{"formula": "hexagonal Ru-Rh-Ni compound Ru4Rh3Ni(11-20)", "sg": "P-6m2", "case": "film thickness 6.7 Å", "xc": "r²SCAN+rVV10", "net magnetic moment μ [μB per atom]": 0.44}
{"formula": "tetragonal Co-Pt-Ni compound Co4Pt5Ni4", "sg": "I4/m", "xc": "DFT (PBEsol)", "net magnetic moment μ [μB per atom]": 0.90}
{"formula": "rhombohedral MnGeTe3", "sg": "R-3", "xc": "HSE12", "net magnetic moment μ [μB per atom]": 0.80}
{"formula": "tetragonal molybdenum vanadium oxide (Mo2VO6)", "sg": "P42/mnm", "case": "(001)-oriented surface, film thickness 4.2 Å", "xc": "BEEF-vdW", "net magnetic moment μ [μB per atom]": 0.33}
{"formula": "PuZn2", "sg": "Fd-3m", "xc": "TM", "net magnetic moment μ [μB per atom]": 1.81}
{"formula": "orthorhombic Er-Zn compound ErZn2", "sg": "Imma", "xc": "r2SCAN meta-GGA", "net magnetic moment μ [μB per atom]": 0.99}
{"formula": "MnIr3", "sg": "P63/mmc", "xc": "vdW-DF2", "remark": "not the ground state", "net magnetic moment μ [μB per atom]": 0.48}
{"formula": "hafnium titanium silicide (HfTiSi)", "case": "(101)-oriented slab, about 10 Å thick, orientation given in the ordered crystal's axes, with vanadium in place of the outermost titanium", "xc": "DFT (PBEsol)", "net magnetic moment μ [μB per atom]": 0.19}